DFT results

At the r2SCAN meta-GGA level, V2NbSi6 in C222 (fixed NbV2Ge6 cell) shows an avg. NN distance r_NN of 2.585 Å and an average distance from the Si site to the atoms in its nearest-neighbour shell of 2.842 Å.
At the DFT (PBEsol) level, Mn2Zr2CSn2 in I4/mmm (fixed Mn2Zr2CGe2 cell) shows an avg. NN distance r_NN of 2.209 Å and an average distance from the Sn site to its 9 nearest neighbors of 2.676 Å.